DFT results

crystal	symmetry	case	method	result	measured
Cs₂TeS₄	C2/m, no. 12	-	HSE06 hybrid DFT	theoretical smallest direct gap 2.43 eV; theoretical band gap in the presence of spin-orbit coupling 2.16 eV	-
Nb₂PdSe₆	C2/m, no. 12	(201̄) slab	r2SCAN meta-GGA	specific surface energy 0.1 J/m²	-
Cs₂SiO₂(OH)₂	P1̄, no. 2	-	r2SCAN meta-GGA	theoretical band gap Eg 4.8 eV	-
Ti₃TaIn₂N₂	P3m1, no. 156	-	r2SCAN meta-GGA	mean atomic volume 14 Å³ per atom	-
MnIrO₄	Cmmm, no. 65	-	r2SCAN meta-GGA	magnetic moment 0.3 μB/atom	-
PbLu₂S₄	Pnma, no. 62	-	r2SCAN meta-GGA	calculated density 6.91 g/cm^3; signed distance to the hull of all other phases (positive above) -10 meV/atom; cohesive energy 5.19 eV/atom	PbLu2S4 (phase not stated): density = 6.964 g/cm³ (orthorhombic, X-ray density)
Na₈Si₇O₁₈	R3̄m, no. 166	-	the RPA on the volume (on PBEsol's orbitals)	equilibrium volume V0 within the random phase approximation (RPA) 11.23 Å³ per atom	-
MnGa3	P42/mnm	-	r2SCAN meta-GGA	largest local moment 2.08 μB; magnetization 0.00 T; absolute DOS spin polarization at EF 0.00 %; ferromagnetic stabilization energy relative to the lowest competing magnetic order -39.5 meV per magnetic atom	-
Sc₃Fe₇B₂	P6₃/mmc, no. 194	-	r2SCAN meta-GGA	mean atomic volume 13 Å³ per atom	-
As₂TeS₂	C2, no. 5	-	r2SCAN+rVV10	B0 19 GPa	-
Tb₃Rh₇Si₄	C2/m, no. 12	(101̄) slab	r2SCAN meta-GGA	specific surface energy 1.8 J/m²	-
Mn₂GaO₂(BO₃)	Pbam, no. 55	-	r2SCAN+U	heat of formation -2.3 eV/atom	-
Ca₂(O₂)F₂	Cmce, no. 64	-	r2SCAN meta-GGA	calculated density 3.34 g/cm^3; signed distance to the hull of all other phases (positive above) 132 meV/atom; cohesive energy 5.01 eV/atom	-
ZrGe	Pnma	-	G₀W₀@HSE06 with spin-orbit coupling	E_inv (G0W0, negative for inverted bands) -0.97 eV; classification margin from one-shot GW 0.97 eV	-
HfTe₃ (hafnium tritelluride)	P2₁/m, no. 11	-	rev-vdW-DF2	calculated density 8.10 g/cm^3; signed distance to the hull of all other phases (positive above) -6 meV/atom; DOS at the Fermi level 0.33 per eV per atom	-
Ca₃Zn₂Ge₃	Cmcm, no. 63	-	HSE06 hybrid DFT	theoretical band gap Eg 0.0 eV	-
LiCaPO₄ (lithium calcium orthophosphate)	Cmcm, no. 63	-	r2SCAN meta-GGA	modulus of rigidity (G) 42.1 GPa; E 109 GPa	-
Ba₂AgGa₇	P4̄m2, no. 115	no spin	r2SCAN meta-GGA	heat of formation -0.5 eV/atom	-
NbW4	R-3m	-	r2SCAN+rVV10	heat of formation -0.1 eV/atom	-
ceria (ceric oxide)	Fm3̄m, no. 225	(110) slab	r2SCAN meta-GGA	specific surface energy 1.1 J/m²	CeO2 (Fm-3m): mean surface energy = 0.86 J/m² (surface enthalpy, hydrated surface, averaged over facets, calorimetry on nanoparticles)
Rb₂Sb₂Te₅	P1̄, no. 2	-	r2SCAN+rVV10	theoretical smallest direct gap 0.77 eV	-
ReCo₂	Fd3̄m, no. 227	-	r2SCAN meta-GGA	modulus of rigidity (G) 118 GPa; E 313 GPa	-
BaSn₃S₄	Pm, no. 6	-	HSE06 hybrid DFT	theoretical smallest direct gap 1.27 eV	-
SrRu₃O₉	P2₁/m, no. 11	-	r2SCAN meta-GGA	heat of formation -1.4 eV/atom	-